Compound; System; Method; Remark; Core-level Zr 3d5/2 binding energy (from the vacuum level of the adsorbate-free surface, calibrated to one measured line) [eV]
α-cristobalite SiO2(101) with 4.9 single silanols per nm²; Zr atom (bonded to 4 O, and to O of the surface) of intact adsorbed Zr(OiPr)4, coverage 0.61 per nm²; PBEsol ΔSCF on r²SCAN+rVV10 geometries; "its lab check passed, but had no case like this; its calibration, in a metal, may not carry over; at best metastable, as a reacted form is lower; less sure for a transition metal in a compound"; 186.24
hydroxylated m-ZrO2(-111) at a bridging OH coverage of 4.5 nm⁻²; "surface Zr atom (bonded to 6 O, and to Cl of the adsorbate; 1.7 Å below the adsorbate-free surface's top heavy atom) beside reacted HfCp2Cl2 (split into C10H10ClHf (on O) and Cl (on Zr)), adsorbate coverage of 0.75 per nm²"; PBEsol ΔSCF on r²SCAN+rVV10 geometries; "its lab check passed, but had no case like this; its calibration, in a metal, may not carry over; other products may be lower; less sure for a transition metal in a compound"; 185.87